Computed values

Within r2SCAN, an O atom (bonded to 1 In, 1 Ga and 1 Zn; 3.89 Å from the defect) at interstitial H (charge +1; as a hydroxyl; nearest metals Zn at 2.3 Å, Ga at 2.6 Å, In at 2.6 Å, In at 2.7 Å and Ga at 2.9 Å) in amorphous In-Ga-Zn-O (In:Ga:Zn = 2:3:1) (remark: such values missed their lab check; a learned potential made the glass) is found to have a ¹⁷O QCC (C_Q) of 4.71 MHz and a η (EFG) of 0.13. Within LAK on r²SCAN geometries, an O atom (bonded to 2 Ga and 1 Zn; 1.65 Å from the defect) at interstitial H (charge -1; as a hydroxyl; nearest metals Ga at 2.5 Å, Zn at 2.5 Å, Ga at 2.5 Å, Ga at 2.7 Å and Ga at 2.8 Å) in amorphous ternary oxide containing gallium and zinc in a mole ratio of 2 to 1 (remark: such values missed their lab check; a learned potential made the glass; metals trap two of the electrons) is found to have a ¹⁷O QCC (C_Q) of -3.95 MHz. An O atom (bonded to 2 In and 1 Ga; 3.09 Å from the defect) at an O vacancy holding one H (charge +1; as H on metal; the missing O was bonded to 2 In and 1 Ga; nearest metals In at 1.9 Å, In at 2.1 Å, Ga at 2.7 Å, Ga at 3.1 Å and Ga at 3.4 Å) in amorphous In-Ga-Zn-O (In:Ga:Zn = 3:2:1) was studied in LAK on r²SCAN geometries (remark: such values missed their lab check; a learned potential made the glass), where its ¹⁷O QCC (C_Q) equals 4.49 MHz. An O atom (bonded to 3 Ga; 2.60 Å from the defect) at an O vacancy with two H 4.2 and 7.2 Å away (charge +2; as one H on metal and a hydroxyl; the missing O was bonded to 3 Ga; the metals nearest to the vacant site are Ga at 1.9 Å, Ga at 2.2 Å, Ga at 2.3 Å, Ga at 3.0 Å and Ga at 3.0 Å) in amorphous ternary oxide containing indium and gallium in a mole ratio of 1 to 5 was studied in HSE06 on r²SCAN geometries (remark: such values missed their lab check; a learned potential made the glass), where its ¹⁷O QCC (C_Q) equals 6.31 MHz. An O atom (bonded to 2 Ga and 1 Zn; 2.50 Å from the defect) at interstitial H (charge -1; as a hydroxyl; nearest metals Zn at 2.5 Å, Zn at 2.6 Å, In at 2.8 Å, Ga at 2.9 Å and Zn at 3.1 Å) in InGaZnO4 in a low-density amorphous state at 5.24 g/cm³ was studied in LAK on r²SCAN geometries (remark: such values missed their lab check; a learned potential made the glass; the structure isn't a minimum in HSE06; metals trap two of the electrons, and in HSE06 such forms are almost never as stable as charge +1), where its ¹⁷O QCC (C_Q) equals 4.81 MHz. Within HSE06 on r²SCAN geometries, an O atom (bonded to 1 In and 2 Ga; 2.20 Å from the defect) at interstitial H (charge +1; as a hydroxyl; nearest metals In at 2.6 Å, In at 2.6 Å, In at 2.8 Å, Ga at 2.8 Å and Ga at 3.0 Å) in amorphous In-Ga oxide (In:Ga = 2:1) (remark: such values missed their lab check; a learned potential made the glass) is found to have a ¹⁷O QCC (C_Q) of 5.24 MHz. Within HSE06 on r²SCAN geometries, an O atom (bonded to 2 Ga and 1 Zn; to 1 In, 2 Ga and 1 Zn without the defect; 1.93 Å from the defect) at an O vacancy (charge +2; the missing O was bonded to 1 In and 3 Ga; nearest metals Ga at 2.1 Å, Ga at 2.2 Å, Ga at 2.3 Å, In at 2.5 Å and Ga at 3.1 Å) in amorphous In-Ga-Zn oxide (In:Ga:Zn = 1:4:1) (remark: such values missed their lab check; a learned potential made the glass; includes a lasting rearrangement of the glass) is found to have a ¹⁷O QCC (C_Q) of 5.44 MHz. Within LAK on r²SCAN geometries, an O atom (bonded to 2 Ga and 2 Zn; 3.98 Å from the defect) at an O vacancy holding two H (charge +2; as one H on metal and a hydroxyl; the missing O was bonded to 2 Ga and 1 Zn; nearest metals Ga at 1.5 Å, Zn at 2.4 Å, Ga at 2.5 Å, Zn at 3.1 Å and Zn at 3.3 Å) in amorphous ternary oxide containing gallium and zinc in a mole ratio of 1 to 1 (remark: such values missed their lab check; a learned potential made the glass; the sign means little, as η is near 1) is found to have a ¹⁷O QCC (C_Q) of 2.00 MHz. Within r2SCAN, an O atom (bonded to 3 Ga; 2.95 Å from the defect) at an O vacancy holding one H (charge +1; as H on metal; the missing O was bonded to 2 Ga and 1 Zn; nearest metals Ga at 1.7 Å, Zn at 2.0 Å, Ga at 2.5 Å, Ga at 2.8 Å and Ga at 3.2 Å) in amorphous ternary oxide containing gallium and zinc in a mole ratio of 5 to 1 (remark: such values missed their lab check; a learned potential made the glass) is found to have a ¹⁷O QCC (C_Q) of 5.35 MHz and a η (EFG) of 0.22. Within HSE06 on r²SCAN geometries, an O atom (bonded to 3 In and 1 Zn; 2.28 Å from the defect) at an O vacancy (charge +2; the missing O was bonded to 2 In and 2 Zn; nearest metals Zn at 1.8 Å, In at 2.6 Å, Zn at 2.6 Å, In at 2.7 Å and In at 3.4 Å) in amorphous In-Ga-Zn-O (In:Ga:Zn = 2:1:3) (remark: such values missed their lab check; a learned potential made the glass; includes a lasting rearrangement of the glass) is found to have a ¹⁷O QCC (C_Q) of 2.12 MHz. An O atom (bonded to 3 In and 2 Zn; to 2 In and 2 Zn without the defect; 3.44 Å from the defect) at interstitial H (charge -1; as a hydroxyl; nearest metals Zn at 2.5 Å, Zn at 2.6 Å, In at 2.7 Å, In at 2.8 Å and In at 2.9 Å) in amorphous ternary oxide containing indium and zinc in a mole ratio of 2 to 1 was studied in r2SCAN (remark: such values missed their lab check; a learned potential made the glass; metals trap two of the electrons, and in HSE06 such forms are almost never as stable as charge +1; includes a lasting rearrangement of the glass), where its ¹⁷O QCC (C_Q) equals -2.04 MHz and its η (EFG) equals 0.46.